First-principles data

gadolinium aluminum garnet (GdAG), (110) surface, terminated by half a plane of Al, with O beneath, from the bulk band edges
functional: r2SCAN
ionization potential: 7.20 eV

ZnPt3O6 (space group Cmmm), point defect N(O), 8p position with fractional coordinates 0.21, 0.37, 0
functional: r2SCAN with HSE06 band edges
zero phonon line (electron capture at charge 0): 1.01 eV
relaxation energy (electron capture at charge 0): 0.60 eV
mean phonon energy (electron capture at charge 0): 41 meV
lower bound on the Huang Rhys factor (electron capture at charge 0): 14.6
classical barrier to nonradiative capture (electron capture at charge 0): 0.07 eV

heidornite (Na2Ca3B5O8(SO4)2(OH)2Cl), point defect F(O), 8f (0.15, 0.14, 0.27), growth conditions giving the lowest defect formation energy
functional: r2SCAN with HSE06 band edges
formation energy with Fermi level in mid gap: 2.13 eV

Cu2MgSiSe2S2 (space group Fmm2), point defect H(i), in the growth regime where the defect forms most readily
functional: r2SCAN with HSE06 band edges
formation energy with Fermi level at valence band top (charge +1): 0.93 eV
formation energy with Fermi level at valence band top (charge -1): 2.95 eV

zinc-blende GaAs (space group F-43m), Ga on As's site next to interstitial H
functional: HSE06
transition level above valence band (+1/0): 0.18 eV
transition level below conduction band (+1/0): 1.16 eV
transition level above valence band (0/-1): 0.43 eV
transition level below conduction band (0/-1): 0.92 eV

MoZn6 (space group Fm-3m), point defect v(Mo) (q = 0), Mo-rich
functional: r2SCAN
remark: ends as Zn on Mo's site beside a vacancy of Zn
formation energy: 1.31 eV

Co2Se2BrCl (space group Pmm2)
functional: r2SCAN+rVV10
formation energy: -0.49 eV/atom

Zn2AlO2N (space group Cmc21), (100) surface, ZnO-terminated, with AlN beneath
functional: r2SCAN
surface energy: 0.97 J/m2

low clinoenstatite magnesium metasilicate, point defect v(O), reduced coordinates (0.39, 0.22, 0.51), position 4e
functional: r2SCAN with HSE06 band edges
remark: further charges may be stable
unpaired electrons (charge +2): 0.00
unpaired electrons (charge 0): 0.00
unpaired electrons (charge -1): 1

WMoSe4 (space group P-6m2), interstitial H
functional: HSE06
transition level above valence band (+1/0): 1.36 eV
transition level below conduction band (+1/0): 0.06 eV

4H-silicon carbide (space group P63mc), O(C)-O(C) associate
functional: HSE06
metastable transition level above valence band (+3/+2): 0.12 eV
metastable transition level below conduction band (+3/+2): 3.02 eV
metastable transition level above valence band (+2/+1): 2.53 eV
metastable transition level below conduction band (+2/+1): 0.61 eV
metastable transition level above valence band (+1/0): 2.19 eV
metastable transition level below conduction band (+1/0): 0.95 eV

zinc-blende MgSe (space group F-43m), Al on Mg's site, in the growth that favours it most
functional: r2SCAN+rVV10 with HSE06 band edges
remark: further charges may be stable
formation energy with Fermi level at valence band top (charge +1): -2.15 eV
formation energy with Fermi level at valence band top (charge -1): 5.04 eV

W2Ag2O7 (space group #2), substitutional terbium impurity at the silver site, 2i site at (0.22, 0.83, 0.54), in equilibrium with the host's decomposition products
functional: r2SCAN with HSE06 band edges
formation energy with Fermi level at valence band top (charge +2): -0.64 eV
formation energy with Fermi level at valence band top (charge 0): 3.78 eV

MgCd7Te8 (space group F-43m), point defect Fe(Mg), in the growth regime where the defect forms most readily
functional: r2SCAN+rVV10 with HSE06 band edges
formation energy with Fermi level in mid gap: 0.48 eV

CuAl (space group Pmma), (001) surface, ending in Al over Cu
functional: r2SCAN
outer atoms move out from slab middle (Al): -0.09 Å

yttrium pentaphosphate (YP5O14) (space group C2/c), point defect Cl(O), 8f (0.08, 0.07, 0.09), growth conditions giving the lowest defect formation energy
functional: r2SCAN with HSE06 band edges
formation energy with Fermi level in mid gap: 1.75 eV

CoGa3 (space group P42/mnm), dilute Ge solute
functional: r2SCAN
remark: it replaces Ga; with a chemical potential of -0.14 eV for the replaced atom
heat of solution from its element: 0.50 eV

bismuth disulfide (BiS2) (space group C2/m), (311) surface, S-terminated, with S and Bi beneath, from the bulk band edges
functional: r2SCAN+rVV10
ionization potential: 5.59 eV

Sc0.233Y0.767Si (space group Cmcm), random alloy
functional: r2SCAN
mixing energy: 20.1 meV/atom
interaction parameter: 0.224 eV per shared site
density: 4.24 g/cm³
volume above Vegard's law: 0.3 %

cubic KY3F10, point defect Y(i)
functional: HSE06
transition level above valence band (0/-1): 9.07 eV
transition level below conduction band (0/-1): 0.09 eV

IrSb2 (space group P21/c)
functional: r2SCAN with HSE06 band edges
p type limit above valence band: -0.78 eV
n type limit below conduction band: -0.87 eV

Cu3AlSe4 (space group I-42m), (101) surface, terminated by half a plane of Cu, with Se, Cu, Se and Al beneath
functional: r2SCAN
tensile surface stress averaged over directions: 0.2 N/m

NiPt (space group R-3m), (10-11) surface, ending in Pt over Ni
functional: r2SCAN
work function: 5.15 eV

β-silicon nitride, Ti(Si)-H(i) associate
functional: HSE06
remark: shallow levels aren't counted
highest stable charge: 1 e

Ge4Te3S (space group P2/c), (001) surface, Ge-terminated, with Ge and Te3S beneath
functional: r2SCAN+rVV10
tensile surface stress averaged over directions: 0.3 N/m

AgCd2GaSe4 (space group I-42m), point defect Tm(Cd)
functional: HSE06
remark: 4f levels left out
transition level above valence band (+1/0): 1.43 eV
transition level below conduction band (+1/0): 0.01 eV

CaMoSiO5 (space group C2/c), (110) surface, ending in O over CaSiO
functional: r2SCAN+U
surface energy: 1.32 J/m2

Cu2V6O15 (space group P-1), (001) surface, terminated by 2 O, with 2 V beneath
functional: r2SCAN
work function: 8.14 eV

olivine-type Mg2SiS4, point defect Ni(Mg), under growth conditions most conducive to the defect, on the 4a site at (0, 0, 0)
functional: r2SCAN with HSE06 band edges
formation energy with Fermi level at valence band top (charge +2): -0.63 eV
formation energy with Fermi level at valence band top (charge +1): -0.60 eV
formation energy with Fermi level at valence band top (charge 0): 0.15 eV
formation energy with Fermi level at valence band top (charge -1): 3.39 eV
formation energy with Fermi level at valence band top (charge -2): 7.15 eV

NdCuIn (space group P-62m), (0001) surface, Cu2In3-terminated, with Nd3Cu beneath and, on the other side, Nd3Cu-terminated, with Cu2In3 beneath
functional: r2SCAN
mean surface energy: 1.26 J/m²
mean tensile surface stress averaged over directions: 0.7 N/m

Ti3O (space group P-31c), dilute point defect Ba(Ti)
functional: r2SCAN
remark: with a chemical potential of -0.14 eV for the replaced atom
heat of solution from its element: 4.97 eV

aluminum nitride (AlN), Be(Al)-Li(Al) associate
functional: r2SCAN
lowest energy found relative to the nearest pair (charge -3, 4.37 Å apart): -0.40 eV